{"compound": "bare Ru(0001)", "system": "tris(tert-butoxy)(hydroxy)silane adsorbed, 1.01 nm² cell", "method": "transition-state theory on r2SCAN+rVV10", "remark": "crowded by its periodic images", "Arrhenius activation energy of molecular desorption (250 °C) [eV]": 1.73, "log10 of the prefactor of molecular desorption in s⁻¹ (250 °C)": 18.3, "log10 of the rate constant of molecular desorption in s⁻¹ (150 °C)": -2.4, "log10 of the rate constant of molecular desorption in s⁻¹ (250 °C)": 1.6, "log10 of the rate constant of molecular desorption in s⁻¹ (350 °C)": 4.3, "log10 of the rate constant of molecular desorption in s⁻¹ (450 °C)": 6.2}